Simulation summary

According to r²SCAN+SOC, Al-site Ag in Cr3Si-type Nb₃Al (1 in 8) has a substitution energy of 1.50 eV.
According to HSE, a neutral missing Ba atom in BaCaIr₂N₂ [P-4m2] (24-atom cell, from the pure elements) (remark: doubtful: it includes the strain energy of another functional's geometry) has a defect formation enthalpy ΔH_f of 4.26 eV.